According to r2SCAN+rVV10, orthorhombic C6HN2OS4 (Fdd2) has a field gradient Vzz (H) of 2.91 ×10²¹ V/m², a field gradient's asymmetry (H) of 0.11, a quadrupole coupling size (H) of 0.201 MHz, a highest NQR line (H) of 0.156 MHz, a field gradient Vzz (O) of -15.5 ×10²¹ V/m² and a field gradient's asymmetry (O) of 0.21.
At the r²SCAN level, Zr2MnGa2 (P4/mbm) shows a states at the Fermi level per eV per atom of its element (Zr 4d) of 1.27, a states at the Fermi level per eV per atom of its element (Mn 3d) of 1.08, a states at the Fermi level per eV per atom of its element (Ga 4s) of 0.013 and a states at the Fermi level per eV per atom of its element (Ga 4p) of 0.23.
According to r2SCAN+U, orthorhombic CrRa2F6 (Cmce) has an energy above hull of 23 meV/atom, a density of 6.82 g/cm³ and a formation energy with spin-orbit coupling of -3.650 eV/atom.
According to r2SCAN+U+rVV10, triclinic NiHCl4 (P-1) has a field gradient Vzz (Ni) of -4.12 ×10²¹ V/m², a field gradient's asymmetry (Ni) of 0.15, a quadrupole coupling size (Ni) of 16.1 MHz, a highest NQR line (Ni) of 8.10 MHz, a field gradient Vzz (H) of 2.30 ×10²¹ V/m² and a field gradient's asymmetry (H) of 0.04.
At the r²SCAN level, tetragonal Cu3Tl4F10 (I4/mmm) shows a net magnetic moment of 0.2 μB per atom.
According to r²SCAN, monoclinic BiPt2Ca8 (C2/m) has a width of hyperbolic range of 0.00 eV and a mean interband ε2 from 800 to 2500 nm of 29.
According to r²SCAN, cubic Sm3RbF10 (Fm-3m) has a mean Bader basin volume (Rb) of 24.5 Å³, a mean Bader basin volume (Sm) of 14.4 Å³ and a mean Bader basin volume (F) of 14.0 Å³.
At the r²SCAN level, tetragonal MgLaSiH (P4/nmm) shows an interband ε2 (3 eV) of 18 and an interband ε2 (5 eV) of 7.9.